Computed values

According to DFT-r2SCAN, tetragonal Mg3TiPd12 (space group P4/mmm) has a permittivity at 633 nm (ε1) of -7.9 and a permittivity at 633 nm (ε2) of 25.
According to DFT-r2SCAN, orthorhombic Hf4PtZn3 (space group Pmm2) has a mean Bader charge (Hf) of 1.35 e, a mean Bader charge (Pt) of -2.08 e and a mean Bader charge (Zn) of -1.11 e.
At the DFT-r2SCAN level, SrCa4Au5 (space group P4/mmm) (remark: metallic, and in good metals electrons carry most of the heat) shows a bulk over shear modulus of 2.50, a longitudinal sound speed of 3.11 km/s, a transverse sound speed of 1.59 km/s, a mean sound speed of 1.78 km/s, a Debye temperature of 183 K and a minimum lattice thermal conductivity of 0.42 W/(m K).
According to DFT-r2SCAN, monoclinic Sr5In4 (space group C2/m) has a width of hyperbolic range of 0.00 eV and a mean interband ε2 from 800 to 2500 nm of 23.
According to r²SCAN shifted to the HSE06 gap, monoclinic Ca2ZrSnN4 (space group P2/m) has a refractive index at long wavelengths of 2.63, an electronic permittivity of 6.92, a refractive index at 589 nm of 2.87, a birefringence at long wavelengths of 0.215, a birefringence at 589 nm of 0.337 and an onset of direct absorption at 1 per μm of 2.32 eV.
According to r²SCAN+rVV10, rhombohedral Li3SmTe3 (space group R-3) has a mean Bader charge (Li) of 0.88 e, a mean Bader charge (Sm) of 1.78 e and a mean Bader charge (Te) of -1.47 e.
According to GW (G0W0 from r²SCAN), orthorhombic ZnInAlO4 (space group Cmcm) has a theoretical band gap of 4.04 eV.
At the r²SCAN+U level, orthorhombic Sr2YCu2MnO7 (space group Ima2) shows an energy above hull of 63 meV/atom and a density of 5.51 g/cm³.
According to DFT-r2SCAN, rhombohedral Co2S3 (space group R-3c) has a mean Bader charge (Co) of 0.79 e and a mean Bader charge (S) of -0.53 e.
At the DFT-r2SCAN level, Fr3AmSb2O6 (space group P-3m1) shows an electrons per atom (filled shells, Sb 5p) of 1.8, a band centre from the valence band top (filled shells, Sb 5p) of -4.29 eV, an electrons per atom (filled shells, O 2p) of 5.0 and a band centre from the valence band top (filled shells, O 2p) of -3.36 eV.
At the DFT-r2SCAN level, orthorhombic BaMoON2 (space group C2221) shows a gap slope with pressure of -23.5 meV/GPa, a theoretical gap slope with log volume of 2.66 eV, a theoretical least direct gap slope with log volume of 2.66 eV and a hydrostatic bulk modulus of 113 GPa.
According to DFT-r2SCAN, tetragonal SrLa2Ga2 (space group P4/mbm) has a volume of 31.1 Å³ per atom.
At the DFT-r2SCAN level, ScIr2SiB (space group I4mm) shows a resistivity times mean free path along worst axis of 16.0 ×10⁻¹⁶ Ω m².
According to DFT-r2SCAN, cubic ScZrPdCu (space group F-43m) has an electrons per atom (filled shells, Sc 3d) of 1.8, a band centre from the Fermi level (filled shells, Sc 3d) of -2.29 eV, an electrons per atom (filled shells, Zr 4d) of 3.2, a band centre from the Fermi level (filled shells, Zr 4d) of -2.26 eV, an electrons per atom (filled shells, Pd 4d) of 9.2 and a band centre from the Fermi level (filled shells, Pd 4d) of -3.94 eV.
At the r²SCAN+rVV10 level, tetragonal La2YBi2 (space group P4/mbm) shows a shear modulus of 34.7 GPa, a Young's modulus of 85.7 GPa, a Poisson ratio of 0.23, a density of 7.87 g/cm³, a hydrostatic bulk modulus of 53.7 GPa and a universal anisotropy index of 0.17.
According to r²SCAN+rVV10, monoclinic Cs3Bi2PuTe6 (space group C2/m) has a magnetisation of 0.12 T.
According to DFT-r2SCAN, Mg2Ir5PtB2 (space group P4/mbm) has a permittivity at 633 nm (ε1) of -0.07 and a permittivity at 633 nm (ε2) of 27.
According to r²SCAN+U, SrCr2SnO6 (space group R3) has a mean electron mass of 0.70 electron masses.
At the DFT-r2SCAN level, rhombohedral LaNi2RhGa4 (space group R-3m) shows a volume of 16.6 Å³ per atom.
At the DFT-r2SCAN level, tetragonal BaSrCa2Rh (space group P4/mmm) shows a width of hyperbolic range of 0.00 eV and a mean interband ε2 from 800 to 2500 nm of 21.
At the DFT-HSE06 level, Hf2ON2 (space group P1) shows a theoretical least direct gap of 3.28 eV, a theoretical band gap with spin-orbit coupling of 3.15 eV and a theoretical least direct gap with spin-orbit coupling of 3.28 eV.
According to r²SCAN+rVV10, LaGaSe2 (space group Cm) has an elastic constant (C11) of 99.3 GPa, an elastic constant (C12) of 41.7 GPa, an elastic constant (C13) of 37.5 GPa, an elastic constant (C22) of 97.7 GPa, an elastic constant (C23) of 37.2 GPa and an elastic constant (C33) of 137 GPa.
At the DFT-r2SCAN level, tetragonal Ba2LaCu2VO8 (space group P4/mmm) shows a bulk modulus of 136 GPa.
According to r²SCAN+U, KBa2CoO4 (space group I4/mmm) has a nearest neighbours (Co–O) of 1.85 Å, a nearest neighbours (K–O) of 2.53 Å and a nearest neighbours (Ba–O) of 2.84 Å.
At the DFT-r2SCAN level, tetragonal VInSn4 (space group P4/mcc) shows a sizes of spin moments (with spin-orbit coupling, V) of 1.81 μB.
At the DFT-r2SCAN level, FeIr2 (space group Cmcm) shows a mean Bader charge (Fe) of 0.78 e and a mean Bader charge (Ir) of -0.39 e.
At the DFT-r2SCAN level, orthorhombic Ca2Au3In4 (space group Pnma) shows a states at Fermi level with spin-orbit coupling of 0.40 per eV per atom.
At the r²SCAN+rVV10 level, monoclinic Cs4HI2Br (space group P2/m) shows an electrons per atom (filled shells, Cs 5p) of 6.0, a band centre from the valence band top (filled shells, Cs 5p) of -8.14 eV, an electrons per atom (filled shells, H 1s) of 1.6, a band centre from the valence band top (filled shells, H 1s) of -0.08 eV, an electrons per atom (filled shells, I 5p) of 5.7 and a band centre from the valence band top (filled shells, I 5p) of -1.58 eV.
According to DFT-r2SCAN, La4Rh12B3As (space group Im-3m) has a nearest neighbours (Rh–B) of 2.01 Å, a nearest neighbours (Rh–As) of 2.34 Å and a nearest neighbours (La–Rh) of 3.07 Å.
According to DFT-r2SCAN, Rh2Zn2Ge (space group P4/mbm) has a mean interband ε2 from 800 to 2500 nm of 15.
At the r²SCAN+rVV10 level, ThBiSb (space group P4/nmm) shows an interband ε2 (0.5 eV) of 31, an interband ε2 (0.75 eV) of 28, an interband ε2 (1 eV) of 22, an interband ε2 (1.25 eV) of 11, an interband ε2 (1.5 eV) of 8.3 and an interband ε2 (2 eV) of 14.
At the DFT-r2SCAN level, monoclinic Zn3O(SO4)2 (space group P21/m) shows an electron density of states mass of 0.46 m_e, an effective density of conduction states at 300 K of 7.8e+18 per cm³, a distance to the next conduction band of 1.81 eV, a hole mass of 2.7 m_e, a hole density of states mass of 2.7 m_e and an effective density of valence states at 300 K of 1.1e+20 per cm³.